Calculated properties

tetragonal TiRu3RhAl3 (space group P4mm), Mn_Ti defect, substituted fraction x = 1/4 by MACE-MPA-0 (machine-learned potential) => energy of substitution 1.14 eV
cubic LaIrGe (space group P213), (001)-oriented surface, thickness t = 9.7 Å by r2SCAN+D3(BJ)-ATM => surface energy 1.47 J/m2
tetragonal Ba2Sr2Sb2O (space group I4/mmm), Bi_Sb defect, substituted fraction x = 1/10 by r2SCAN => lattice parameter a 5.093 Å, cell parameter along the c axis 18.03 Å, mean dopant–neighbour distance over the 9 closest atoms 3.600 Å, change in average atomic volume 0.298 %
tetragonal K2CdSnS4 (space group I-4), (100)-oriented surface, thickness t = 18.1 Å by LDA => ionization energy 5.91 eV
tetragonal MgGa2GeN4 (space group I-42m), (100)-oriented surface, thickness t = 11.4 Å by HSE06 => computed minimum direct band gap 1.007 eV
ADP (H6PNO4) (space group I-42d), Ge_P defect, substituted fraction x = 1/4 by HSE06 (remark: doubtful: the cell's symmetry or starting geometry may have kept it from a lower structure) => computed largest gap near E_F 5.451 eV, computed gap between the highest occupied and lowest unoccupied levels 1.104 eV, largest atomic spin magnetic moment 0.225 Bohr magnetons; vs expt.: undoped H6PNO4 (I-42d): optical gap 6.8 eV (approximate one-photon absorption edge)
InGa3N2Sb2 (space group C2) by GAM => near-Fermi-level density of states (DOS, window half-width ≈ 0.4 eV) 0.183 states/eV per atom
MoReS3Te (space group Pmn21) by HSE06+D3(BJ) => computed bandgap 0.00 eV
trigonal Zr8Ge2C3N3 (space group P-3m1), neutral v_C defect (site 2 of 2), supercell size: 48 atoms by r2SCAN => near-Fermi-level density of states (DOS, window half-width ≈ 0.4 eV) 0.339 states/eV per atom
rhombohedral Ca3Ag2Al7 (space group R-3m) by PBEsol => near-Fermi-level density of states (DOS, window half-width ≈ 0.4 eV) 0.389 states/eV per atom
triclinic Y5Sc4In4 (space group P-1) by optB88-vdW => near-Fermi-level density of states (DOS, window half-width ≈ 0.4 eV) 1.151 states/eV per atom
orthorhombic Mg2ZnO3 (space group Cmmm), neutral v_Mg defect (site 3 of 3), 48-atom host supercell, chemical potentials taken from the elemental phases by r2SCAN => E_f 7.87 eV
orthorhombic CuC2N3 (space group Cmcm) by rVV10 => computed largest gap near E_F 2.047 eV, computed gap between the highest occupied and lowest unoccupied levels 2.047 eV
monoclinic ordered Ga0.5Al1.5NP (space group Cm), (010)-oriented surface, thickness t = 3.5 Å by MS-PBEl (remark: doubtful: it includes the strain energy of another functional's geometry) => surface energy 0.32 J/m2
orthorhombic Hg3STe2 (space group Imm2), (100)-oriented surface, thickness t = 8.9 Å by r2SCAN+D4 => electron affinity 4.29 eV
tetragonal GdRu4Sn6 (space group I-42m), (001)-oriented surface, thickness t = 9.8 Å by HSE06 (remark: doubtful: it includes the strain energy of another functional's geometry) => surface energy 1.62 J/m2